CaAgF5 (P-1), species: F2, floor: F2 1.2 by hybrid DFT (HSE06) => mass that the first step gives off as F2 7.8 %